Calculated properties

We ran r2SCAN molecular dynamics on the recoil ejection of MoN from the surface of initially adsorbate-free Mo(110) slab with N added at an areal density of 4.8 nm⁻² (outward-normal kick to the whole MoN group incl. shared ligands, 10 Mo-Mo, 1 Mo-N and 2 N-Mo bonds to the surface, Mo 0.94 Å below the highest atom, 0.84 nm² cell, 0 K, single trajectory at 10.92 eV recoil) and found that its increase in potential energy at t = 13.41 fs is 1.65 eV, its increase in potential energy at t = 26.62 fs is 2.94 eV, its increase in potential energy at t = 43.37 fs is 3.53 eV, its increase in potential energy at t = 59.32 fs is 5.29 eV, its increase in potential energy at t = 78.97 fs is 6.26 eV and its increase in potential energy at t = 104.23 fs is 7.57 eV. When one impact of a neutral 50 eV Ar atom on chlorinated monoclinic HfO2(-111) with 2.3 terminal and 6.9 bridging Cl per nm² (incident along the normal, aimed at a point 0.1 Å from the highest Hf atom, on a line that passes 0.10 Å from Hf at the top and 1.27 Å from O 1.5 Å below the top, slab at 0 K, depths below the host's highest atom, negative above it) is calculated with r2SCAN molecular dynamics (remark: one trajectory, not a mean), the increase in potential energy at t = 26 fs is 39.32 eV, the increase in potential energy at t = 33.8 fs is 7.03 eV, the increase in potential energy at t = 40.7 fs is 6.49 eV, the increase in potential energy at t = 47.4 fs is 8.18 eV, the increase in potential energy at t = 60.6 fs is 10.08 eV and the increase in potential energy at t = 67.1 fs is 13.15 eV.